Computed values

| Formula | Method | Calculated derivative of the smallest direct gap with respect to ln V [eV] | Logarithmic volume derivative of the magnetic moment | Bulk modulus under hydrostatic loading [GPa] |
|---|---|---|---|---|
| cubic perovskite cesium manganese chloride | r²SCAN+U+rVV10 | -2.99 | 0.11 | 37.7 |